- Ga1 Hf2 N1 (R3m): PBEsol volume 15.2 Å³/atom